First-principles data

crystal & symmetry & case & functional & remark & result \\
\hline
N3NbTa2 & P-6, No. 174 & - & DFT-r2SCAN & doubtful & electronic DOS in a window of about ±0.4 eV centered on the Fermi energy 0.133 states/eV per atom \\
PtRu2 & R32, No. 155 & - & DFT-PBEsol & - & electronic DOS in a window of about ±0.4 eV centered on the Fermi energy 1.109 states/eV per atom \\
HfS2Se2W & P3m1, No. 156 & - & DFT (LDA) & - & electronic DOS in a window of about ±0.4 eV centered on the Fermi energy 0.194 states/eV per atom \\
MoP3TaW & Cm, No. 8 & C-for-P substitution (C_{P}) (next to 1 Mo, 3 Ta and 2 W), 5.56% C & DFT-r2SCAN & - & electronic DOS in a window of about ±0.4 eV centered on the Fermi energy 0.415 states/eV per atom \\
Co3NiSi8 & Cmmm, No. 65 & Ge-for-Si substitution (Ge_{Si}) (next to 2 Co and 2 Ni), 3.12% Ge & DFT-r2SCAN & - & electronic DOS in a window of about ±0.4 eV centered on the Fermi energy 0.243 states/eV per atom \\
Cd2SnSe3 & P-3m1 & Li substituting for Sn, 1 in 4 & DFT-PBEsol & - & electronic DOS in a window of about ±0.4 eV centered on the Fermi energy 0.159 states/eV per atom \\
Au5CuSn6 & C2/m & Cd substituting for Au (site 1 of 3), 1 in 15 & DFT-PBEsol & - & electronic DOS in a window of about ±0.4 eV centered on the Fermi energy 0.394 states/eV per atom \\
CN2Nb2Ta & P-6m2, No. 187 & W-for-Nb substitution (W_{Nb}), 1 in 8 & DFT-PBEsol & - & electronic DOS in a window of about ±0.4 eV centered on the Fermi energy 0.335 states/eV per atom \\
FeI2 & P-3m1 & neutral I vacancy, 24-atom cell & rev-vdW-DF2 & - & electronic DOS in a window of about ±0.4 eV centered on the Fermi energy 0.781 states/eV per atom; electron spin polarization in an energy window around EF -31.47 %; M_tot per cell 0.818 Bohr magnetons; maximum atom-resolved spin moment 3.347 Bohr magnetons \\
As4Sc3Th & Pm-3m, No. 221 & neutral Th-site vacancy (V_{Th}), 32-atom cell & DFT (LDA) & - & electronic DOS in a window of about ±0.4 eV centered on the Fermi energy 0.262 states/eV per atom \\
Bi4SeTe & P-3m1, No. 164 & Br-for-Te substitution (Br_{Te}), 16.7% Br & optB88-vdW & doubtful & electronic DOS in a window of about ±0.4 eV centered on the Fermi energy 0.421 states/eV per atom \\
CoGeMo & P31m, No. 157 & As-for-Ge substitution (As_{Ge}) (next to 3 Co and 6 Mo), 1 in 9 & DFT-PBE & - & electronic DOS in a window of about ±0.4 eV centered on the Fermi energy 1.018 states/eV per atom; electron spin polarization in an energy window around EF -18.46 %; M_tot per cell 11.37 Bohr magnetons; maximum atom-resolved spin moment 0.841 Bohr magnetons \\
C5Ta4Zr & I4/m, No. 87 & neutral Ta-site vacancy (V_{Ta}), 30-atom cell & DFT-PBEsol & - & electronic DOS in a window of about ±0.4 eV centered on the Fermi energy 0.255 states/eV per atom \\
SnGe & P3m1 & Sb substituting for Sn (site 2 of 3), 1 in 12 & DFT-r2SCAN & - & electronic DOS in a window of about ±0.4 eV centered on the Fermi energy 0.145 states/eV per atom \\
HfMo2 & Fd-3m, No. 227 & neutral Mo-on-Hf antisite (Mo_{Hf}), 24-atom cell & LAK & - & electronic DOS in a window of about ±0.4 eV centered on the Fermi energy 0.553 states/eV per atom \\
Ba2FeO6Ta & P4/mmm, No. 123 & N-for-O substitution (N_{O}) (next to 1 Ta), 4.17% N & DFT-PBE & doubtful: the average over energy may be far from the value at the Fermi level itself, and can even change the other way & electronic DOS in a window of about ±0.4 eV centered on the Fermi energy 0.170 states/eV per atom; electron spin polarization in an energy window around EF -37.92 % \\
Cd4Li8PdSn3 & Pm-3m, No. 221 & - & DFT-PBEsol & - & electronic DOS in a window of about ±0.4 eV centered on the Fermi energy 0.300 states/eV per atom; energy of mixing ΔE_mix (reference states: Li2CdPd and Li2CdSn, both in space group Fm-3m) 13.93 meV per atom \\
PVZr & Pnma, No. 62 & neutral vanadium-site vacancy (v_{V}), 24-atom cell & DFT-PBE & - & electronic DOS in a window of about ±0.4 eV centered on the Fermi energy 0.538 states/eV per atom \\
ZrTaSi2 & R-3m & neutral Si vacancy, 28-atom cell & DFT-PBE & - & electronic DOS in a window of about ±0.4 eV centered on the Fermi energy 0.444 states/eV per atom \\
LiCo2O4 & P2/m & neutral Li vacancy, 28-atom cell & DFT-PBE & doubtful & electronic DOS in a window of about ±0.4 eV centered on the Fermi energy 0.577 states/eV per atom; electron spin polarization in an energy window around EF -66.88 % \\
Ti3W3Al2C4 & P-3m1 & - & DFT (LDA) & - & electronic DOS in a window of about ±0.4 eV centered on the Fermi energy 0.414 states/eV per atom \\
NbTi5 & P6/mmm, No. 191 & - & DFT-PBE & - & electronic DOS in a window of about ±0.4 eV centered on the Fermi energy 1.338 states/eV per atom \\
MgCu2-type Al2Ca & - & neutral Ca-on-Al antisite (Ca_{Al}), 24-atom cell & DFT-PBEsol & - & electronic DOS in a window of about ±0.4 eV centered on the Fermi energy 0.502 states/eV per atom \\
HfMoO8V2 & Cmmm, No. 65 & Ti-for-vanadium substitution (Ti_{V}), 1 in 4 & DFT-PBE & - & electronic DOS in a window of about ±0.4 eV centered on the Fermi energy 0.412 states/eV per atom; electron spin polarization in an energy window around EF 83.48 %; M_tot per cell 7 Bohr magnetons; maximum atom-resolved spin moment 1.451 Bohr magnetons \\